Calculations on a freestanding anatase (I41/amd) TiO2 (001) slab with 6 cation layers (2×2 cell, with 3 H2O taken up on each face per 57 Å² cell) with r2SCAN+rVV10 (remark: not checked against measurements) yield a change from the bulk in the spacing between cation layers 1 and 2 (counted from the surface, mean of both faces) of 0.1 %, a change from the bulk in the spacing between cation layers 2 and 3 (counted from the surface, mean of both faces) of -0.1 % and a change from the bulk in the spacing between cation layers 3 and 4 (counted from the surface, mean of both faces) of 0.1 %.

With r2SCAN+SOC, we obtain for C15 LaRh2 in Fd-3m (r2SCAN structure) a ballistic conductance per area (across the (001) plane) of 0.431 ×10¹⁵ S/m², a ballistic conductance per area (across the (110) plane) of 0.407 ×10¹⁵ S/m² and a ballistic conductance per area (across the (111) plane) of 0.403 ×10¹⁵ S/m².

With HSE06 ΔSCF on r2SCAN+rVV10 geometries, we obtain for a C atom (bonded to H, 2 C and Zr; one of 5 alike) of intact adsorbed ZrCp(NMe2)3 on hydroxylated (-111) surface of monoclinic HfO2 with 2.3 terminal and 2.3 bridging OH groups per nm² (coverage 0.76 per nm²) (remark: its lab check passed, but had no case like this) a core-level C 1s binding energy (from the vacuum level of the adsorbate-free surface, calibrated to one measured line) of 290.13 eV.

With rev-vdW-DF2, we obtain for Ir(111) with adsorbed IrO3 a shortest bond from adsorbate Ir to surface Ir of 2.57 Å, a shortest bond from adsorbate O to surface Ir of 1.99 Å and a longest Ir-O bond length within the adsorbate of 1.86 Å.